RuNi2AlC (space group P4/mmm) was studied in GGA-PBEsol, where its E_form equals -0.23 eV/atom.
Within HSE, trigonal Ba2 Pb1 S3 (space group P3̄m1) is found to have an E_form of -1.70 eV/atom.
Within MACE-MPA-0 (machine-learned potential), tetragonal In2 Pt1 (space group I4/mcm) is found to have an E_form of -0.41 eV/atom.
orthorhombic C1 N5 Ta6 (space group Amm2) was studied in optPBE-vdW, where its E_form equals -1.15 eV/atom.
Within MACE-MPA-0 (machine-learned potential), tetragonal As3 Fe1 La2 Rh4 (space group P4̄m2) is found to have an E_form of -0.86 eV/atom.
orthorhombic Ag2 Ba1 Se1 Si1 Te3 (space group Cmm2) was studied in WC, where its E_form equals -0.52 eV/atom.
tetragonal F4 La2 Sr1 Te2 (space group I4/mmm) was studied in GGA-PBEsol, where its E_form equals -3.14 eV/atom.
Within GGA-PBEsol, La2RuFeSi4 (space group Amm2) is found to have an E_form of -0.78 eV/atom.
trigonal Ba1 Pb2 (space group P3̄m1) was studied in RPA@r²SCAN, where its E_form equals -0.54 eV/atom.
Within GGA-PBEsol, tetragonal Ca1 La1 Mg1 (space group I4mm) is found to have an E_form of -0.01 eV/atom.
Within LDA, cubic Co1 Ir1 (space group Pm3̄m) (remark: not the ground state) is found to have an E_form of 0.28 eV/atom.
Within r²SCAN+D3(BJ), monoclinic I1 Se2 (space group C2/m) is found to have an E_form of -0.08 eV/atom.
monoclinic C8 Hf2 Ta3 V3 (space group P2/m) was studied in MACE-MPA-0 (machine-learned potential), where its E_form equals -0.66 eV/atom.
Within OFR2, hexagonal Pd1 Sb1 Sr1 (space group P6₃/mmc) is found to have an E_form of -0.93 eV/atom.
infinite-layer SrCuO₂ (space group P4/mmm) was studied in SevenNet-l3i5 (machine-learned potential), where its E_form equals -1.72 eV/atom.
Within PET-OMat-S (machine-learned potential), rhombohedral Co2 In2 Ni1 (space group R3m) is found to have an E_form of 0.19 eV/atom.
orthorhombic As1 Nb1 (space group Cmcm) was studied in SevenNet-0 (machine-learned potential), where its E_form equals -0.59 eV/atom.
tetragonal ordered InP₀.₂₅As₀.₅Sb₀.₂₅ (space group I4̄) was studied in GGA-PBEsol, where its E_form equals -0.15 eV/atom.
orthorhombic ordered AlSb₀.₈₇₅As₀.₁₂₅ (space group Fmm2) was studied in PBEsol+D3 (remark: doubtful: it includes the strain energy of another functional's geometry), where its E_form equals -0.14 eV/atom.
Within OFR2, tetragonal Ba1 Cd1 O2 (space group P4/mmm) is found to have an E_form of -1.72 eV/atom.
Within r²SCAN+D3(BJ), C4H15B11Br6Sn (space group P-1) is found to have an E_form of -0.33 eV/atom.
Within r²SCAN, tetragonal Al2 Ni5 Pt1 (space group I4/mmm) is found to have an E_form of -0.49 eV/atom.
Within LAK, monoclinic Al2 In1 N1 Sb2 (space group Cm) (remark: doubtful: it includes the strain energy of another functional's geometry) is found to have an E_form of -0.26 eV/atom.
Co8NiAg (space group P3m1) was studied in SevenNet-0 (machine-learned potential), where its E_form equals 0.11 eV/atom.
orthorhombic ordered In₀.₇₅Ga₀.₂₅Te (space group Pmmm) was studied in GGA-PBEsol, where its E_form equals -0.26 eV/atom.
monoclinic F8 In1 Na5 (space group C2/m) was studied in PET-MAD-S 1.6 (machine-learned potential), where its E_form equals -2.93 eV/atom.
Within r²SCAN, ZrCu4Cd (space group F-43m) is found to have an E_form of -0.17 eV/atom.
Y2Sc2BiS3 (space group Cmmm) was studied in SCAN (remark: doubtful: it includes the strain energy of another functional's geometry), where its E_form equals -1.81 eV/atom.
Within r²SCAN, FeNi3 (space group I4/mmm) is found to have an E_form of -0.10 eV/atom.
Within MACE-MPA-0 (machine-learned potential), monoclinic Ba4 I2 Pt1 S1 (space group P2/m) is found to have an E_form of -1.48 eV/atom.
Within WC, tetragonal N2 O1 Ta1 Y1 (space group P4mm) (remark: doubtful: it relaxed to a cell whose proportions differ from the given one's by over 8%) is found to have an E_form of -2.14 eV/atom.
Within MACE-MPA-0 (machine-learned potential), orthorhombic ordered In₀.₅Al₀.₅Bi (space group Amm2) is found to have an E_form of 0.05 eV/atom.